First-principles data

- aqueous-phase ligand exchange between [TaO(OH)$_3$(H$_2$O)$_2$] and C$_7$H$_6$O$_2$ yielding [Ta(C$_7$H$_5$O$_2$)(OH)$_4$(H$_2$O)] + H$_2$O, ligand, in any protonation state: benzoate: PBE0-D3(BJ)/SMD//B3LYP-D4 with 12 explicit outer waters (remark: not checked against measurements, and ωB97M-V/SMD's mean absolute error on binding constants is 1.8 log units) logarithm of the equilibrium constant (log_10 K) at 25 °C 3.1
- 1:1 complex formation in water (Sb(OH)$_3$ + H$_4$SiO$_4$ ⇄ Sb(H$_3$SiO$_4$)(OH)$_2$(H$_2$O)), ligand, in any protonation state: silicate: r2SCAN-D4/SMD//B3LYP-D4 with no outer waters (remark: not checked against measurements, and ωB97M-V/SMD's mean absolute error on binding constants is 8.1 log units) logarithm of the equilibrium constant (log_10 K) at 25 °C -1.4
- the aqueous equilibrium [Ti(OH)4(H2O)2] + C5H9NO4 ⇌ [Ti(C5H7NO4)(OH)2(H2O)] + 3 H2O, ligand, in any protonation state: L-glutamate: ωB97M-V/SMD//B3LYP-D4 with 12 explicit outer waters plus a DLPNO-CCSD(T) correction found without them (remark: not checked against measurements, and ωB97M-V/SMD's mean absolute error on binding constants is 1.8 log units) logarithm of the equilibrium constant (log_10 K) at 25 °C 5.6
- the aqueous equilibrium [Si(OH)4] + C9H7NO ⇌ [Si(C9H6NO)(OH)3] + H2O, ligand, in any protonation state: 8-hydroxyquinolinate: PBE0-D3(BJ)/SMD//B3LYP-D4 with 12 explicit outer waters (remark: not checked against measurements, and ωB97M-V/SMD's mean absolute error on binding constants is 1.8 log units) logarithm of the equilibrium constant (log_10 K) at 25 °C -3.4
- ligand exchange [WO(C$_6$H$_4$O$_2$)(OH)$_2$(H$_2$O)] + C$_6$H$_6$O$_2$ → [WO(C$_6$H$_4$O$_2$)(C$_6$H$_5$O$_2$)(OH)] + 2 H$_2$O in water, ligand, in any protonation state: catecholate: PBE0-D3(BJ)/SMD//B3LYP-D4 with no outer waters (remark: not checked against measurements, and ωB97M-V/SMD's mean absolute error on binding constants is 8.1 log units) logarithm of the equilibrium constant (log_10 K) at 25 °C 0.8
- aqueous-phase ligand substitution step [WOF$_5$(OH)]²⁻ + HF ⇄ [WOF$_6$]²⁻ + H$_2$O: ωB97M-V/SMD//B3LYP-D4 with no outer waters (remark: not checked against measurements, and ωB97M-V/SMD's mean absolute error on binding constants is 8.1 log units) logarithm of the equilibrium constant (log_10 K) at 25 °C 7.5, standard Gibbs free energy of reaction at 25 °C -42.6 kJ mol⁻¹
- ligand exchange [Sn(OH)$_4$(H$_2$O)$_2$] + C$_6$H$_6$O$_2$ → [Sn(C$_6$H$_4$O$_2$)(OH)$_2$(H$_2$O)$_2$] + 2 H$_2$O in water, ligand, in any protonation state: catecholate: ωB97M-V/SMD//B3LYP-D4 with 12 explicit outer waters (remark: not checked against measurements, and ωB97M-V/SMD's mean absolute error on binding constants is 1.8 log units) logarithm of the equilibrium constant (log_10 K) at 25 °C 5.4, standard Gibbs free energy of reaction at 25 °C -30.9 kJ mol⁻¹
- aqueous equilibrium [WO2(O2)(OH)]⁻ + H2O2 ⇌ [WO(O2)2(OH)(H2O)]⁻, ligand, in any protonation state: peroxide: ωB97M-V/C-PCM//B3LYP-D4 with no outer waters (remark: not checked against measurements, and ωB97M-V/SMD's mean absolute error on binding constants is 8.1 log units) logarithm of the equilibrium constant (log_10 K) at 25 °C 6.7
- conversion of [Hf(OH)$_2$(H$_2$O)$_6$]²⁺ to [Hf(C$_2$H$_6$O$_7$P$_2$)(H$_2$O)$_6$]²⁺ in water with uptake of one C$_2$H$_8$O$_7$P$_2$ and loss of 2 H$_2$O, ligand, in any protonation state: 1-hydroxyethane-1,1-diphosphonate: PBE0-D3(BJ)/SMD//B3LYP-D4 with no outer waters (remark: not checked against measurements, and ωB97M-V/SMD's mean absolute error on binding constants is 8.1 log units) logarithm of the equilibrium constant (log_10 K) at 25 °C 18.5
- ligand-exchange reaction [VO$_2$(H$_2$O)$_4$]⁺ + C$_2$H$_2$O$_4$ → [VO(C$_2$HO$_4$)(OH)(H$_2$O)$_2$]⁺ + 2 H$_2$O in aqueous solution, ligand, in any protonation state: oxalate: ωB97M-V/SMD//B3LYP-D4 with 12 explicit outer waters plus a DLPNO-CCSD(T) correction found without them (remark: not checked against measurements, and ωB97M-V/SMD's mean absolute error on binding constants is 1.8 log units; a species often fell apart among outer waters) logarithm of the equilibrium constant (log_10 K) at 25 °C -6.9
- the aqueous equilibrium [Ti(OH)4(H2O)2] + NH2OH ⇌ [Ti(NH2O)(OH)3(H2O)] + 2 H2O, ligand, in any protonation state: hydroxylamine: PBE0-D3(BJ)/SMD//B3LYP-D4 with 12 explicit outer waters (remark: not checked against measurements, and ωB97M-V/SMD's mean absolute error on binding constants is 1.8 log units) logarithm of the equilibrium constant (log_10 K) at 25 °C 7.5
- aqueous-phase ligand exchange between [B(OH)$_3$] and C$_6$H$_6$O$_2$ yielding [B(C$_6$H$_5$O$_2$)(OH)$_2$] + H$_2$O, ligand, in any protonation state: catecholate: LC-ωPBE-D3(BJ)/SMD//B3LYP-D4 with no outer waters (remark: not checked against measurements, and ωB97M-V/SMD's mean absolute error on binding constants is 8.1 log units) logarithm of the equilibrium constant (log_10 K) at 25 °C -4.4
- aqueous-phase ligand exchange between [Ti(OH)$_4$(H$_2$O)$_2$] and H$_3$PO$_4$ yielding [TiO(HPO$_4$)(H$_2$O)$_4$] + H$_2$O, ligand, in any protonation state: phosphate: LC-ωPBE-D3(BJ)/SMD//B3LYP-D4 with no outer waters (remark: not checked against measurements, and ωB97M-V/SMD's mean absolute error on binding constants is 8.1 log units) logarithm of the equilibrium constant (log_10 K) at 25 °C 8.7
- aqueous-phase ligand exchange between [Si(OH)$_4$] and C$_6$H$_6$O yielding [Si(C$_6$H$_5$O)(OH)$_3$] + H$_2$O, ligand, in any protonation state: phenolate: ωB97M-V/C-PCM//B3LYP-D4 with no outer waters (remark: not checked against measurements, and ωB97M-V/SMD's mean absolute error on binding constants is 8.1 log units) logarithm of the equilibrium constant (log_10 K) at 25 °C -3.5
- the aqueous equilibrium [MoO2(O2)2]²⁻ + H2O2 ⇌ [MoO(O2)3]²⁻ + H2O, ligand, in any protonation state: peroxide: DLPNO-CCSD(T)/CBS//B3LYP-D4 plus ωB97M-V/SMD solvation with no outer waters (remark: not checked against measurements, and ωB97M-V/SMD's mean absolute error on binding constants is 8.1 log units) logarithm of the equilibrium constant (log_10 K) at 25 °C 3.0
- the aqueous equilibrium [VO(OH)3] + Cl⁻ + H2O + H⁺ ⇌ [VO2Cl(H2O)3]: PBE0-D3(BJ)/SMD//B3LYP-D4 with no outer waters and a literature proton hydration energy (remark: not checked against measurements, and ωB97M-V/SMD's mean absolute error on binding constants is 8.1 log units) logarithm of the equilibrium constant (log_10 K) at 25 °C -0.8
- aqueous-phase ligand substitution step [Hf(OH)$_6$]²⁻ + C$_2$H$_5$NO$_2$ ⇄ [Hf(C$_2$H$_4$NO$_2$)(OH)$_5$]²⁻ + H$_2$O, ligand, in any protonation state: glycinate: PBE0-D3(BJ)/SMD//B3LYP-D4 with no outer waters (remark: not checked against measurements, and ωB97M-V/SMD's mean absolute error on binding constants is 8.1 log units) logarithm of the equilibrium constant (log_10 K) at 25 °C 4.0
- aqueous equilibrium [MoO3(H2SiO4)]²⁻ + H4SiO4 + H2O ⇌ [MoO3(H3SiO4)2(H2O)]²⁻, ligand, in any protonation state: silicate: r2SCAN-D4/SMD//B3LYP-D4 with 12 explicit outer waters (remark: not checked against measurements, and ωB97M-V/SMD's mean absolute error on binding constants is 1.8 log units) logarithm of the equilibrium constant (log_10 K) at 25 °C -1.2
- ligand exchange [Ti(OH)$_4$(H$_2$O)$_2$] + C$_2$H$_4$O$_3$ → [Ti(C$_2$H$_3$O$_3$)(OH)$_3$(H$_2$O)] + 2 H$_2$O in water, ligand, in any protonation state: glycolate: DLPNO-CCSD(T)/CBS//B3LYP-D4 plus ωB97M-V/SMD solvation with no outer waters (remark: not checked against measurements, and ωB97M-V/SMD's mean absolute error on binding constants is 8.1 log units) logarithm of the equilibrium constant (log_10 K) at 25 °C 8.8
- aqueous-phase ligand exchange between [Si(C$_2$H$_4$NO$_2$)(OH)$_3$] and C$_2$H$_5$NO$_2$ yielding [Si(C$_2$H$_4$NO$_2$)$_2$(OH)$_2$] + H$_2$O, ligand, in any protonation state: glycinate: PBE0-D3(BJ)/SMD//B3LYP-D4 with no outer waters (remark: not checked against measurements, and ωB97M-V/SMD's mean absolute error on binding constants is 8.1 log units) logarithm of the equilibrium constant (log_10 K) at 25 °C 1.2
- ligand exchange [Ti(C$_2$H$_4$NO$_2$)(OH)$_3$(H$_2$O)] + C$_2$H$_5$NO$_2$ → [Ti(C$_2$H$_4$NO$_2$)$_2$(OH)$_2$] + 2 H$_2$O in water, ligand, in any protonation state: glycinate: r2SCAN-D4/SMD//B3LYP-D4 with 12 explicit outer waters (remark: not checked against measurements, and ωB97M-V/SMD's mean absolute error on binding constants is 1.8 log units) logarithm of the equilibrium constant (log_10 K) at 25 °C -3.2
- the aqueous equilibrium [Si(OH)4] + C6H6O2 ⇌ [Si(C6H5O2)(OH)3] + H2O, ligand, in any protonation state: catecholate: r2SCAN-D4/SMD//B3LYP-D4 with no outer waters (remark: not checked against measurements, and ωB97M-V/SMD's mean absolute error on binding constants is 8.1 log units) logarithm of the equilibrium constant (log_10 K) at 25 °C -3.5
- aqueous-phase ligand exchange between [MoO$_2$(C$_2$H$_3$O$_2$)(OH)(H$_2$O)$_2$] and C$_2$H$_4$O$_2$ yielding [MoO$_2$(C$_2$H$_3$O$_2$)(C$_2$H$_4$O$_2$)(OH)(H$_2$O)] + H$_2$O, ligand, in any protonation state: acetate: r2SCAN-D4/SMD//B3LYP-D4 with 12 explicit outer waters (remark: not checked against measurements, and ωB97M-V/SMD's mean absolute error on binding constants is 1.8 log units) logarithm of the equilibrium constant (log_10 K) at 25 °C -4.4
- aqueous-phase ligand exchange between [MoF(OH)$_3$(H$_2$O)$_2$] and HF yielding [MoF$_2$(OH)$_2$(H$_2$O)$_2$] + H$_2$O: r2SCAN-D4/SMD//B3LYP-D4 with 12 explicit outer waters (remark: not checked against measurements, and ωB97M-V/SMD's mean absolute error on binding constants is 1.8 log units) logarithm of the equilibrium constant (log_10 K) at 25 °C 3.1
- substitution step from [VO(O$_2$)$_2$(H$_2$O)]⁻ to [VO(H$_2$O$_2$)(O$_2$)$_2$]⁻ in water (H$_2$O$_2$ consumed, H$_2$O released), ligand, in any protonation state: peroxide: DLPNO-CCSD(T)/CBS//B3LYP-D4 plus ωB97M-V/SMD solvation with no outer waters (remark: not checked against measurements, and ωB97M-V/SMD's mean absolute error on binding constants is 8.1 log units) logarithm of the equilibrium constant (log_10 K) at 25 °C -4.5
- aqueous-phase ligand exchange between [MoO$_2$(OH)$_2$(H$_2$O)] and C$_3$H$_4$O$_4$ yielding [MoO$_2$(C$_3$H$_3$O$_4$)(OH)(H$_2$O)] + H$_2$O, ligand, in any protonation state: malonate: PBE0-D3(BJ)/SMD//B3LYP-D4 with no outer waters (remark: not checked against measurements, and ωB97M-V/SMD's mean absolute error on binding constants is 8.1 log units) logarithm of the equilibrium constant (log_10 K) at 25 °C -0.7
- the aqueous equilibrium [Hf(OH)4(H2O)2] + C4H6O6 ⇌ [Hf(C4H3O6)(OH)(H2O)4] + H2O, ligand, in any protonation state: L-tartrate: r2SCAN-D4/SMD//B3LYP-D4 with 12 explicit outer waters (remark: not checked against measurements, and ωB97M-V/SMD's mean absolute error on binding constants is 1.8 log units) logarithm of the equilibrium constant (log_10 K) at 25 °C 8.8
- substitution step from [NbOF(OH)$_3$(H$_2$O)]⁻ to [NbOF$_2$(OH)$_2$(H$_2$O)]⁻ in water (HF consumed, H$_2$O released): ωB97M-V/SMD//B3LYP-D4 with 12 explicit outer waters (remark: not checked against measurements, and ωB97M-V/SMD's mean absolute error on binding constants is 1.8 log units) logarithm of the equilibrium constant (log_10 K) at 25 °C 8.3, standard Gibbs free energy of reaction at 25 °C -47.4 kJ mol⁻¹
- substitution step from [TaO(OH)$_4$(H$_2$O)]⁻ to [Ta(C$_2$H$_3$O$_2$)(OH)$_5$]⁻ in water (C$_2$H$_4$O$_2$ consumed, H$_2$O released), ligand, in any protonation state: acetate: ωB97M-V/C-PCM//B3LYP-D4 with no outer waters (remark: not checked against measurements, and ωB97M-V/SMD's mean absolute error on binding constants is 8.1 log units) logarithm of the equilibrium constant (log_10 K) at 25 °C 6.4
- aqueous equilibrium [AsO2(OH)2]⁻ + C2H5NO2 + H2O ⇌ [As(C2H4NO2)(OH)5]⁻, ligand, in any protonation state: glycinate: ωB97M-V/SMD//B3LYP-D4 with 12 explicit outer waters (remark: not checked against measurements, and ωB97M-V/SMD's mean absolute error on binding constants is 1.8 log units) logarithm of the equilibrium constant (log_10 K) at 25 °C -9.1, standard Gibbs free energy of reaction at 25 °C 51.7 kJ mol⁻¹
- the aqueous equilibrium [Ti(OH)4(H2O)2] + C6H6O2 ⇌ [Ti(C6H4O2)(OH)2(H2O)2] + 2 H2O, ligand, in any protonation state: catecholate: r2SCAN-D4/SMD//B3LYP-D4 with 12 explicit outer waters (remark: not checked against measurements, and ωB97M-V/SMD's mean absolute error on binding constants is 1.8 log units) logarithm of the equilibrium constant (log_10 K) at 25 °C 7.6
- aqueous-phase ligand substitution step [SiO$_2$(OH)$_2$]²⁻ + C$_2$H$_5$NO$_2$ ⇄ [SiO(C$_2$H$_3$NO$_2$)(OH)$_2$]²⁻ + H$_2$O, ligand, in any protonation state: acetohydroxamate: PBE0-D3(BJ)/SMD//B3LYP-D4 with 12 explicit outer waters (remark: not checked against measurements, and ωB97M-V/SMD's mean absolute error on binding constants is 1.8 log units) logarithm of the equilibrium constant (log_10 K) at 25 °C -1.1